Calculated properties

compound & space group & case & theory & result & measured \\
\hline
half-Heusler NiSbSc & - & - & DFT-r2SCAN & D_calc 6.67 g/cm3; E_coh 4.73 eV per atom & - \\
ClF2P & Pnma & - & r2SCAN+D4 & D_calc 2.08 g/cm3; decomposition energy (negative if stable) 46 meV per atom & - \\
CuF6Ti & P21/c & - & r2SCAN+U & D_calc 3.67 g/cm3; decomposition energy (negative if stable) 101 meV per atom; density of states at the Fermi energy 0.11 per eV per atom & - \\
BSSe2Tl & Cc & - & vdW-DF-cx & D_calc 6.02 g/cm3; decomposition energy (negative if stable) -6 meV per atom & - \\
B2CdS6 & P21/c & - & DFT-PBE & D_calc 2.99 g/cm3; decomposition energy (negative if stable) 141 meV per atom; E_coh 3.78 eV per atom & - \\
K4(CO3)(O2) & P21 & - & DFT-PBEsol & D_calc 2.23 g/cm3 & - \\
AuF4Na & I4/mcm & - & r2SCAN+rVV10 & D_calc 6.15 g/cm3; decomposition energy (negative if stable) -104 meV per atom; E_coh 3.34 eV per atom & density = 5.88 g/cm³ (KBrF4 type, powder, X-ray density) \\
Ag3CsO4 & P4/mmm & nonmagnetic calculation & DFT-r2SCAN & D_calc 5.40 g/cm3; E_coh 2.99 eV per atom; density of states at the Fermi energy 0.173 per eV per atom & - \\
BCuO2 delafossite & - & - & DFT-r2SCAN & D_calc 5.88 g/cm3; decomposition energy (negative if stable) 710 meV per atom; E_coh 5.06 eV per atom & - \\
HgI2-type Cl2Zn & - & - & DFT-r2SCAN & D_calc 3.02 g/cm3; decomposition energy (negative if stable) -746 meV per atom; E_coh 2.74 eV per atom & density = 3.09 g/cm³ (β, calculated from lattice parameters); Cl2Zn (phase not stated): cohesive energy = 789.14 kJ/mol (standard enthalpy of atomisation at 298 K) \\
CrCsF4 & P4/mmm & - & r2SCAN+U & D_calc 4.39 g/cm3; decomposition energy (negative if stable) 11 meV per atom & - \\
CaO5Sc2Sr & C2/m & - & DFT-PBE & D_calc 4.17 g/cm3; decomposition energy (negative if stable) 37 meV per atom; E_coh 6.25 eV per atom & - \\
CsNb3O6 & P-62m & - & DFT-r2SCAN & D_calc 4.90 g/cm3; decomposition energy (negative if stable) 78 meV per atom; E_coh 6.28 eV per atom; density of states at the Fermi energy 0.62 per eV per atom & - \\
Cr2SiB2 & Cmmm & - & DFT-r2SCAN & D_calc 5.84 g/cm3; decomposition energy (negative if stable) 29 meV per atom; E_coh 5.13 eV per atom; density of states at the Fermi energy 0.29 per eV per atom & - \\
Pd3Rb2Se4 & Fmmm & - & DFT-PBE & D_calc 5.18 g/cm3; decomposition energy (negative if stable) -68 meV per atom; E_coh 3.30 eV per atom & - \\
MnNaO2 & R-3 & - & r2SCAN+U & D_calc 4.20 g/cm3; decomposition energy (negative if stable) 177 meV per atom & MnNaO2 (β, Pmmn): density = 4.2 g/cm³ \\
BrHO3Si2 & R3 & - & rev-vdW-DF2 & D_calc 2.33 g/cm3; decomposition energy (negative if stable) 39 meV per atom & - \\
MgMnPt & Pnma & - & DFT-r2SCAN & D_calc 9.45 g/cm3; E_coh 4.14 eV per atom; density of states at the Fermi energy 0.434 per eV per atom & - \\
CoNaO4Sb & Imma & - & r2SCAN+U & D_calc 5.25 g/cm3; decomposition energy (negative if stable) 117 meV per atom & - \\
Mo2SiO4 & Fddd & - & r2SCAN+U & D_calc 5.47 g/cm3; decomposition energy (negative if stable) 201 meV per atom & - \\
Mn3PtC & Pm-3m & - & DFT-r2SCAN & D_calc 9.69 g/cm3; E_coh 4.94 eV per atom; density of states at the Fermi energy 0.382 per eV per atom & - \\
Pd3BrCl5 & P-1 & - & r2SCAN+rVV10 & D_calc 4.55 g/cm3; decomposition energy (negative if stable) 40 meV per atom; E_coh 3.00 eV per atom & - \\
Ge5Sb2Te5 & Cm & - & r2SCAN+D4 & D_calc 6.03 g/cm3 & - \\
G-phase Co16Hf6Si7 & - & - & DFT-r2SCAN & D_calc 10.17 g/cm3; decomposition energy (negative if stable) -64 meV per atom; E_coh 5.66 eV per atom; density of states at the Fermi energy 0.39 per eV per atom & - \\